DFT results

When C substituting for P in In3NPAs (P3m1) (1 in 4) is calculated with LDA, the DOS within ~0.4 eV of E_F is 0.136 states/eV per atom. When an atomically thin sheet of monoclinic silver fluoride (AgF2) (No. 14) (1-layer-thick film) is calculated with PBE+D3(BJ), the DOS within ~0.2 eV of E_F is 0.807 states/eV per atom. We ran PBEsol on the (101) surface of RbInTe2 (I4/mcm) (8.5 Å film) and found that its specific surface energy is 0.33 J/m2. We ran HSE06@PBE on a (110)-oriented surface of chalcopyrite CaGeN2 (7.7 Å thin film) and found that its ionization potential (IP) is 5.39 eV. We ran MACE-MPA-0 (machine-learned potential) on a (10-10)-oriented surface of trigonal Co2Cu intermetallic (No. 164) (4.3 Å thin film) and found that its specific surface energy is 2.25 J/m2. When a neutral Pd-on-Si antisite (site 2 of 2) in Pd2Si (P31m) (27-atom cell, Pd-rich) is calculated with PET-OMAD-S (machine-learned potential), the energy of formation is 1.35 eV. When the point defect O_P (9-fold site) in hexagonal magnesium rhodium phosphide (MgRh6P4) (No. 187) (sublattice concentration 1/12) is calculated with PBEsol, the DOS within ~0.4 eV of E_F is 0.403 states/eV per atom. When a (001)-oriented surface of orthorhombic BaCO3 (No. 62) (17.7 Å thin film) is calculated with PBE+D3(BJ), the ionization potential (IP) is 4.00 eV.